We ran r²SCAN molecular dynamics on the recoil ejection of Cu from the surface of bare Cu2O(111) (kick along the outward normal to the Cu atom, which has 1 Cu-O bond to the surface and lies 1.23 Å below the highest atom, 1.24 nm² cell at 0 K, one trajectory after a recoil of 4.418 eV) (remark: may be off, as the trajectory didn't conserve energy well) and found that its vertical rise Δz of Cu at 138.57 fs is 3.52 angstrom, its vertical rise Δz of Cu at 174.57 fs is 4.01 angstrom and its vertical rise Δz of Cu at 219.57 fs is 4.53 angstrom.